Calculated properties

Crystal, Symmetry, Case, Method, Result
Ba4SrSn3O12, Im-3m, "neutral Sr-on-Ba antisite, 40-atom cell", r2SCAN, average outward relaxation of the first-neighbor shell around the defect -0.036 Å; greatest distance moved by any host atom 0.039 Å
orthorhombic barium titanium cobalt oxide (Ba4TiCoO8), Cmmm, -, PET-OMat-S (machine-learned potential), K_0 88 GPa